DFT results

At the OFR2 level, tetragonal TiAgSi2 in P4/nmm (lattice fixed to that of HfAgSi2) shows a DOS near EF (about ±0.2 eV) of 0.534 states/eV per atom. At the PBEsol level, rhombohedral Ag4Al in R-3m shows a DOS near EF (about ±0.2 eV) of 0.285 states/eV per atom, a shear modulus (VRH average) of 34.22 GPa, a polycrystalline Young's modulus (Hill) of 93.38 GPa, a C11 of 163.3 GPa, a C12 of 94.68 GPa and a C13 of 81.74 GPa. At the optPBE-vdW level, MnAu2Ag6 in P-1 shows a DOS near EF (about ±0.2 eV) of 0.357 states/eV per atom, a spin polarization around the Fermi energy of -21.96 % and a maximum local spin moment of 3.920 μ_B. At the PBEsol level, hexagonal Mg3Y3PtCu2 in P-62m (P = 2 GPa) shows a DOS near EF (about ±0.2 eV) of 0.987 states/eV per atom. At the PBEsol level, orthorhombic tantalum monoboride in Cmcm ((001)-plane biaxial strain: -0.5%) shows a DOS near EF (about ±0.2 eV) of 0.205 states/eV per atom, a mean magnitude of the group velocity on the Fermi surface of 6.695 10⁵ m/s, an energy difference ΔE with respect to the unstrained lattice of 1.315 meV per atom and an avg. in-plane stress (+ = tension) of -3.229 GPa. According to PBEsol, rhombohedral PtCuF6 in R-3 (P = 4 GPa) (remark: doubtful: the cells may be in different spin or electronic states, so their differences needn't come from the stated change) has a DOS near EF (about ±0.2 eV) of 0.660 states/eV per atom. At the optB88-vdW level, rhombohedral VMo2C2 in R-3m shows a DOS near EF (about ±0.2 eV) of 0.563 states/eV per atom. At the MS0 level, monoclinic TaPCl in Cm ((001)-plane biaxial strain: -1%) shows a DOS near EF (about ±0.2 eV) of 0.304 states/eV per atom. At the PBEsol level, rhombohedral Hf3Fe4Al in R-3m shows a DOS near EF (about ±0.2 eV) of 0.892 states/eV per atom, a shear modulus (VRH average) of 96.69 GPa, a polycrystalline Young's modulus (Hill) of 247.7 GPa, a C11 of 312.1 GPa, a C12 of 119.5 GPa and a C13 of 132.9 GPa. At the vdW-DF-C09 level, cubic SrMgZrVO6 in F-43m shows a DOS near EF (about ±0.2 eV) of 0.278 states/eV per atom, a spin polarization around the Fermi energy of 85.88 % and a maximum local spin moment of 0.844 μ_B. According to rev-vdW-DF2, trigonal Ge3SSe3Te2 in P3m1 has a DOS near EF (about ±0.2 eV) of 0.515 states/eV per atom. According to LDA, tetragonal Pd2CuSn in P4/mmm has a DOS near EF (about ±0.2 eV) of 0.356 states/eV per atom, a mean magnitude of the group velocity on the Fermi surface of 7.332 10⁵ m/s, a shear modulus (VRH average) of 57.64 GPa, a polycrystalline Young's modulus (Hill) of 156.5 GPa, a C11 of 234.1 GPa and a C12 of 153.3 GPa. At the SOGGA level, orthorhombic VPd5 in Cmmm ((100)-plane biaxial strain: -1.6%) shows a DOS near EF (about ±0.2 eV) of 1.000 states/eV per atom, a spin polarization around the Fermi energy of 14.88 %, a maximum local spin moment of 0.307 μ_B, an energy difference ΔE with respect to the unstrained lattice of 5.805 meV per atom and an avg. in-plane stress (+ = tension) of -4.286 GPa. According to BLYP, Hf3Ta3Si4 in Amm2 has a DOS near EF (about ±0.2 eV) of 0.317 states/eV per atom. At the r2SCAN-L level, orthorhombic ordered Ta0.6Nb0.4C in Immm ((010)-plane biaxial strain: +1.5%) shows a DOS near EF (about ±0.2 eV) of 0.354 states/eV per atom. According to r2SCAN, hexagonal zirconium monoxide (P = 5 GPa) has a DOS near EF (about ±0.2 eV) of 0.027 states/eV per atom.